Computed values

| Compound | Symmetry | Method | Formation energy per atom [eV/atom] |
|---|---|---|---|
| Zn2SSe | No. 46 | optB88-vdW | -0.89 |